When SnGe₂N₄ in Imma is calculated with r²SCAN, the effective mass of electrons is 0.17 m0.
We ran r²SCAN on Sr2CaB2O6 in C2/m and found that its effective mass of electrons is 0.60 m0.
When LaAlBr₆ in Fm3̄m is calculated with AM05, the effective mass of electrons is 0.41 m0.
We ran LDA on ordered ZnSn₀.₅Si₀.₅As₁.₅P₀.₅ in P1 and found that its effective mass of electrons is 0.05 m0.
When Cd₂BeZnS₃Se in Pm is calculated with r²SCAN, the effective mass of electrons is 0.19 m0.
We ran r²SCAN+D3(BJ) on K₂AsBr₅ in C2 (remark: doubtful) and found that its effective mass of electrons is 0.76 m0.
We ran GGA-PBEsol on Hf2ZrSeS5 in Cm and found that its effective mass of electrons is 0.50 m0.
When As₄Te₃SeCl₄ in P1 is calculated with rVV10 (remark: doubtful), the effective mass of electrons is 0.51 m0.
We ran TASK on ordered ZnSi₀.₅Ge₀.₅Se₃ in R3 (remark: doubtful) and found that its effective mass of electrons is 0.16 m0.
When LiAgPbF₆ in P312 is calculated with r²SCAN+SOC, the effective mass of electrons is 0.76 m0.
We ran r²SCAN on MgGa2Te4 in I-4 and found that its effective mass of electrons is 0.43 m0.
We ran GGA-PBEsol on ZnAlAsSe in R3m and found that its effective mass of electrons is 0.11 m0.
We ran r²SCAN on Ag2AlGaS4 in I-4 and found that its effective mass of electrons is 0.22 m0.
When ScAs₃Se₆ in R3m is calculated with mBEEF, the effective mass of electrons is 0.20 m0.
We ran GGA-PBEsol on Ga2BAs2Sb in Imm2 and found that its effective mass of electrons is 0.16 m0.
When YScGa₂N₄ in P4mm is calculated with AM05 (remark: doubtful), the effective mass of electrons is 0.26 m0.
When Fr₃Cs₃H₂F₄ in C2/m is calculated with r²SCAN, the effective mass of electrons is 0.44 m0.
When YInSe₂ in R3m is calculated with GGA-PBEsol (remark: doubtful: the gap is so narrow that the bands may be inverted), the effective mass of electrons is 0.36 m0.
When Ba₂ScNaO₄ in P4/mmm is calculated with r²SCAN, the effective mass of electrons is 0.51 m0.
When ordered Cs₀.₆Li₀.₄I in Imm2 is calculated with GGA-PBEsol, the effective mass of electrons is 0.29 m0.
When Cu₂HgCl₂Br₂ in C2 is calculated with r²SCAN (remark: doubtful: the gap is so narrow that the bands may be inverted), the effective mass of electrons is 0.25 m0.
We ran r²SCAN on TiSn3S8 in R-3m and found that its effective mass of electrons is 0.60 m0.
We ran GGA-PBEsol on zinc silicon nitride in R3̄m (ε_[0001] = +1.6%, uniaxial) and found that its effective mass of electrons is 0.43 m0.
When B₆NP₅ in Pmm2 is calculated with LDA, the effective mass of electrons is 0.42 m0.
When Cs₂GeF₂Cl₄ in I4/mmm is calculated with TASK, the effective mass of electrons is 1.14 m0.
When TlKHgTe in F4̄3m is calculated with r²SCAN, the effective mass of electrons is 0.34 m0.
When CuGaC₄PN₃ in R3m is calculated with r²SCAN (remark: doubtful), the effective mass of electrons is 2.01 m0.
We ran r²SCAN+SOC on SnSc2Te4 in R-3m and found that its effective mass of electrons is 1.17 m0.
We ran HISS+SOC on Y₄GaAs₅ in Imm2 and found that its effective mass of electrons is 1.17 m0.
We ran GGA-PBEsol on SrAg₆F₈ in R3̄ and found that its effective mass of electrons is 0.67 m0.
When ordered ZnS₀.₂₅Te₀.₇₅ in I4̄2m is calculated with r²SCAN, the effective mass of electrons is 0.14 m0.
When BSeF in P3m1 is calculated with SOGGA (remark: doubtful), the effective mass of electrons is 0.38 m0.